Computed values

Y$_{4}$Mg$_{7}$Ge$_{6}$ [No. 12]; DFT (r2SCAN); D(E$_{F}$): 0.31 per eV per atom
V$_{5}$Cr$_{4}$Mn [No. 123]; DFT (r2SCAN); D(E$_{F}$): 0.81 per eV per atom
V$_{12}$Si$_{3}$As [No. 47]; DFT (r2SCAN); D(E$_{F}$): 1.20 per eV per atom
YHfCu$_{4}$ [No. 123]; DFT (r2SCAN); D(E$_{F}$): 0.37 per eV per atom
WAl [No. 129]; DFT (r2SCAN); D(E$_{F}$): 0.40 per eV per atom
Ca3Pd2Ga9 [Immm]; DFT (r2SCAN); D(E$_{F}$): 0.27 per eV per atom
IrPdAl$_{2}$ [No. 123]; DFT (r2SCAN); D(E$_{F}$): 0.21 per eV per atom
SrCu12 [I4/mmm]; DFT (r2SCAN); D(E$_{F}$): 0.30 per eV per atom